{"compound": "bare TiN(100) versus amorphous SiO2 with 4.1 OH per nm²", "system": "initial uptake of bis(cyclopentadienyl)dihydridomolybdenum after the inhibitor acetylacetone (enol) (100 Pa; a full layer wherever it stays), precursor at 10 Pa", "method": "transition-state theory on r²SCAN+rVV10 (no better than guessing on published processes)", "remark": "this method missed its lab check on sticking probabilities; first steps on ideal surfaces, not a film's selectivity; one patch of a glass that a learned potential made; the limits are for a further step that takes 1 s or no time; the slab has a lower form; this approach missed its lab check on selectivity; uptake on SiO2 may be too high; uptake on TiN(100) may be too low", "lower limit of the base-10 logarithm of the rate of uptake on TiN(100) relative to that on SiO2 at 150 °C": -60.1, "lower limit of the base-10 logarithm of the rate of uptake on TiN(100) relative to that on SiO2 at 250 °C": -44.8, "upper bound of the log10 uptake-rate ratio of TiN(100) to SiO2 at 150 °C": -52.6, "upper bound of the log10 uptake-rate ratio of TiN(100) to SiO2 at 250 °C": -42.6}